| compound | system | method | remark | result |
|---|---|---|---|---|
| hydroxylated monoclinic ZrO2(-111) with 4.5 bridging OH nm⁻² | inhibitor layer of acetylacetone (enol) (bound by Hacac + OH* → C5H7O2* + H2O), 1.33 nm² cell | optB88-vdW//r²SCAN+rVV10 | r2SCAN+rVV10 missed its lab check on layers' densities and losses | reaction energy per added molecule (from 0 to 0.8 per nm²) -0.98 eV; reaction energy per added molecule (from 0.8 to 1.5 per nm²) -1.03 eV; reaction energy per added molecule (from 1.5 to 2.3 per nm²) -1.07 eV; reaction energy per added molecule (from 2.3 to 3 per nm²) -0.57 eV; reaction energy per added molecule (from 3 to 3.8 per nm²) 0.31 eV |
| bare W(110) | ordered monolayer of the alkyne C14H26 (R-C≡CH → RCC* + ½ H2, R = dodecyl) | optB88-vdW on rev-vdW-DF2 geometries | not checked against measurements; a small difference, which magnifies errors | reaction energy per added molecule (on going from 3.54 to 4.04 per nm², negative if favourable) -3.9 eV; reaction energy per added molecule (on going from 4.04 to 4.72 per nm², negative if favourable) -4.7 eV |
| bare Cu2O(111) | ordered monolayer of the carboxylic acid C11H5F17O2 (R-COOH → RCOO* + H*, R = 1H,1H,2H,2H-perfluorodecyl, H* on a surface anion) | r²SCAN+rVV10 on rev-vdW-DF2 geometries | not checked against measurements; a non-stoichiometric surface may be more stable; a small difference, which magnifies errors; at one density or more, protons moved, so the layer isn't quite the equation's product; at one density or more, includes a rearrangement of the surface; at one density or more, the reference surface relaxed to a lower form | reaction energy per added molecule (on going from 1.61 to 2.15 per nm², negative if favourable) -2.4 eV |
| a-SiO2 slab with 4.1 surface OH per nm² | inhibitor layer of trimethoxy(propyl)silane (bound by Si(nPr)(OMe)3 + H* → SiC5H13O2* + CH4O), 1.45 nm² cell | r²SCAN+rVV10 | this method missed its lab check on layers' densities and losses; one patch of a glass that a learned potential made; the slab has a lower form; this layer may not form | reaction energy per added molecule (from 0 to 0.7 per nm²) -0.97 eV; reaction energy per added molecule (from 0.7 to 1.4 per nm²) -0.77 eV; reaction energy per added molecule (from 1.4 to 2.1 per nm²) -0.48 eV; reaction energy per added molecule (from 2.1 to 2.8 per nm²) -0.50 eV; reaction energy per added molecule (from 2.8 to 3.4 per nm²) 1.07 eV |
| bare (100) face of TiN | inhibitor layer of ethanethiol (bound by EtSH → C2H5S* + ½ H2), 1.78 nm² cell | rev-vdW-DF2//r²SCAN+rVV10 | r2SCAN+rVV10 missed its lab check on layers' densities and losses; its electronic state is in doubt | reaction energy per added molecule (from 5 to 5.6 per nm²) -0.35 eV |
| adsorbate-free monoclinic WO3(001) surface | ordered monolayer of the alcohol C18H38O (R-OH → RO* + H*, R = octadecyl, H* on a surface anion) | r²SCAN+rVV10 on rev-vdW-DF2 geometries | not checked against measurements; a small difference, which magnifies errors; at one density or more, protons moved, so the layer isn't quite the equation's product | reaction energy per added molecule (on going from 1.84 to 3.69 per nm², negative if favourable) -2.9 eV |
| native cobalt oxide, modelled as wurtzite CoO(0001) with 5.7 bridging OH/nm² | inhibitor layer of aniline (bound by aniline + OH* → C6H6N* + H2O), 1.40 nm² cell | rev-vdW-DF2//r²SCAN+rVV10 | r2SCAN+rVV10 missed its lab check on layers' densities and losses; this method nearly closes the oxide's gap | reaction energy per added molecule (from 0 to 0.7 per nm²) -0.12 eV; reaction energy per added molecule (from 0.7 to 1.4 per nm²) -0.11 eV; reaction energy per added molecule (from 1.4 to 2.1 per nm²) -0.11 eV; reaction energy per added molecule (from 2.1 to 2.8 per nm²) -0.15 eV; reaction energy per added molecule (from 2.8 to 3.6 per nm²) 0.06 eV; reaction energy per added molecule (from 3.6 to 4.3 per nm²) 0.39 eV |
| Mo (110), bare | inhibitor layer of FC6H4NH2 (bound by FC6H4NH2 → C6H5NF* + ½ H2), 1.54 nm² cell | optB88-vdW//r²SCAN+rVV10 | r2SCAN+rVV10 missed its lab check on layers' densities and losses | reaction energy per added molecule (from 0 to 0.7 per nm²) -2.68 eV; reaction energy per added molecule (from 0.7 to 1.3 per nm²) -2.51 eV; reaction energy per added molecule (from 1.3 to 2 per nm²) -2.51 eV |
| amorphous HfO2 with 6.7 OH per nm² | inhibitor layer of imidazole (bound by imidazole + OH* → C3H3N2* + H2O), 1.19 nm² cell | rev-vdW-DF2//r²SCAN+rVV10 | r2SCAN+rVV10 missed its lab check on layers' densities and losses; one patch of a glass that a learned potential made; the full layer is unfavourable at 200 °C and 100 Pa | reaction energy per added molecule (from 2.5 to 3.3 per nm²) 0.52 eV; reaction energy per added molecule (from 3.3 to 4.2 per nm²) 0.82 eV |
| a-Ta2O5 slab with 4.7 surface OH per nm² | inhibitor layer of pyridine (bound by pyridine → pyridine*), 1.27 nm² cell | r²SCAN+rVV10 | this method missed its lab check on layers' densities and losses; one more molecule would fit; one patch of a glass that a learned potential made; the slab has a lower form | reaction energy per added molecule (from 0.8 to 1.6 per nm²) -1.31 eV; reaction energy per added molecule (from 1.6 to 2.4 per nm²) -0.86 eV |
| Cu (111), bare | inhibitor layer of acetone (bound by acetone → C3H5O* + ½ H2), 1.48 nm² cell | rev-vdW-DF2//r²SCAN+rVV10 | r2SCAN+rVV10 missed its lab check on layers' densities and losses | reaction energy per added molecule (from 0 to 0.7 per nm²) 0.11 eV; reaction energy per added molecule (from 0.7 to 1.3 per nm²) 0.09 eV; reaction energy per added molecule (from 1.3 to 2 per nm²) 0.12 eV; reaction energy per added molecule (from 2 to 2.7 per nm²) 0.05 eV; reaction energy per added molecule (from 2.7 to 3.4 per nm²) -0.01 eV; reaction energy per added molecule (from 3.4 to 4 per nm²) 0.16 eV |
| hydrogen-terminated silicon (100) 2×1 surface with one hydrogen atom on every dimer atom | ordered monolayer of the alkene C8H7F9 (Si-H* + R-CH=CH2 → Si-CH2CH2R*, R = 1H,1H,2H,2H-perfluorohexyl) | r²SCAN+rVV10 on rev-vdW-DF2 geometries | not checked against measurements; a small difference, which magnifies errors | reaction energy per added molecule (on going from 2.26 to 3.38 per nm², negative if favourable) -2.1 eV |
| bare α-Al2O3(0001) | ordered monolayer of the alcohol C12H26O (R-OH → RO* + H*, R = dodecyl, H* on a surface anion) | r²SCAN+rVV10 on rev-vdW-DF2 geometries | not checked against measurements; a small difference, which magnifies errors | reaction energy per added molecule (on going from 2.56 to 3.41 per nm², negative if favourable) -2.9 eV; reaction energy per added molecule (on going from 3.41 to 5.11 per nm², negative if favourable) -2.5 eV |
| hydroxylated (0001) face of hexagonal La2O3 at an areal OH density of 10.0 nm⁻² | inhibitor layer of butanethiol (bound by BuSH + OH* → C4H9S* + H2O), 1.20 nm² cell | r²SCAN+rVV10 | this method missed its lab check on layers' densities and losses; the slab has a lower form | reaction energy per added molecule (from 5 to 5.8 per nm²) 0.14 eV; reaction energy per added molecule (from 5.8 to 6.7 per nm²) 1.05 eV |
| bare (111)-oriented silver surface | ordered monolayer of the carboxylic acid C13H26O2 (R-COOH → RCOO* + ½ H2, R = dodecyl) | optB88-vdW on rev-vdW-DF2 geometries | not checked against measurements; a small difference, which magnifies errors | reaction energy per added molecule (on going from 3.97 to 4.63 per nm², negative if favourable) -1.5 eV; reaction energy per added molecule (on going from 4.63 to 5.56 per nm², negative if favourable) -2.3 eV |
| bare (0001)-oriented cobalt surface | ordered monolayer of the alkyne C6H10 (R-C≡CH → RCC* + ½ H2, R = butyl) | r²SCAN+rVV10 on rev-vdW-DF2 geometries | not checked against measurements; a small difference, which magnifies errors | reaction energy per added molecule (on going from 3.81 to 4.76 per nm², negative if favourable) -2.2 eV; reaction energy per added molecule (on going from 4.76 to 5.44 per nm², negative if favourable) -1.3 eV |
| amorphous MoO3 slab with a surface OH density of 4.1 per nm², modeling the native oxide on molybdenum | inhibitor layer of aniline (bound by aniline + OH* → C6H6N* + H2O), 1.46 nm² cell | rev-vdW-DF2//r²SCAN+rVV10 | r2SCAN+rVV10 missed its lab check on layers' densities and losses; one patch of a glass that a learned potential made; this layer may not form | reaction energy per added molecule (from 0 to 0.7 per nm²) -0.10 eV; reaction energy per added molecule (from 0.7 to 1.4 per nm²) 0.21 eV; reaction energy per added molecule (from 1.4 to 2 per nm²) 0.01 eV; reaction energy per added molecule (from 2 to 2.7 per nm²) 0.06 eV; reaction energy per added molecule (from 2.7 to 3.4 per nm²) 0.73 eV |
| bare (101)-oriented anatase TiO2 substrate | ordered monolayer of the phosphonic acid C2H7O3P (R-PO(OH)2 → RPO3H* + H*, R = ethyl, H* on a surface anion) | r²SCAN+rVV10 on rev-vdW-DF2 geometries | not checked against measurements; a small difference, which magnifies errors; at one density or more, protons moved, so the layer isn't quite the equation's product | reaction energy per added molecule (on going from 3.45 to 5.17 per nm², negative if favourable) -1.5 eV |
| bare Ru(0001) | inhibitor layer of diethyl sulfide (bound by Et2S → C2H5S* + C2H5*), 1.57 nm² cell | RPBE//r²SCAN+rVV10 | r2SCAN+rVV10 missed its lab check on layers' densities and losses; this form may be reached only by further steps | reaction energy per added molecule (from 0 to 0.6 per nm²) -1.52 eV; reaction energy per added molecule (from 0.6 to 1.3 per nm²) -1.09 eV; reaction energy per added molecule (from 1.3 to 1.9 per nm²) -0.93 eV; reaction energy per added molecule (from 1.9 to 2.5 per nm²) -0.21 eV; reaction energy per added molecule (from 2.5 to 3.2 per nm²) 1.42 eV |
| bare (111)-oriented gold surface | ordered monolayer of the phosphonic acid C8H19O3P (R-PO(OH)2 → RPO3H* + ½ H2, R = octyl) | BEEF-vdW on rev-vdW-DF2 geometries | not checked against measurements; without the herringbone reconstruction; a small difference, which magnifies errors | reaction energy per added molecule (on going from 3.43 to 3.92 per nm², negative if favourable) -0.1 eV; reaction energy per added molecule (on going from 3.92 to 4.58 per nm², negative if favourable) -0.4 eV |